{"formula": "(101)-oriented alpha-cristobalite SiO₂ with 4.9 Q3 Si-OH surface sites per nm²", "case": "band of the antisymmetric Si-O stretch of O bonded to two Si (one mode per cell) at the reacting site before the step O-SiMe3* + HfCl4 → O-HfCl3* + SiMe3Cl (earlier: SiMe3(NMe2) binds at O-H and loses NMe2 as HNMe2), slab model with a cell area of 1.6 nm²", "xc": "rev-vdW-DF2", "remark": "such values missed their lab check in r2SCAN+rVV10", "harmonic frequency [cm^-1]": 1042}
{"formula": "β-Si₃N₄(0001) with surface densities of 6.0 nm⁻² for NH₂ and 6.0 nm⁻² for NH", "case": "band of the skeletal bend at Si bonded to C, N and two O (mixed with the Si-C stretch of C bonded to two C and Si; the highest in wavenumber of 3 such; one mode per cell) at the reacting site after the step N-H* + SiPh(OMe)3 → N-SiPh(OMe)2* + MeOH, slab model with a cell area of 1.5 nm²", "xc": "PBEsol", "remark": "such values missed their lab check in r2SCAN+rVV10; the product may have lower forms", "harmonic frequency [cm^-1]": 723}
{"formula": "IrAl", "sg": "Pm-3m", "case": "V on Ir's site at the antiphase boundary on (110), with a shift of 1/2[1-11], after sliding sideways from the ideal structure", "xc": "RPBE on r²SCAN geometries", "remark": "not checked against measurements", "segregation energy at the site closest to the fault plane (negative = bound) [eV]": 0.090}
{"formula": "monoclinic HfO2", "sg": "P21/c", "case": "Sn on Hf's site next to interstitial Cu, charge +2, spin 1/2, about C1 symmetry, nucleus: Cu with 4 O at 1.90 to 1.93 Å, 1 Sn at 2.53 Å and 1 Hf at 2.56 Å, part of the defect and with the most spin", "xc": "DD-PBE0 on HSE06 geometries", "atomic spin population (Voronoi partitioning) [electrons]": 0.632}